Computed values

With PBEsol, we obtain for GeSnSi4N8 (Pm) an E_f of -0.73 eV atom⁻¹.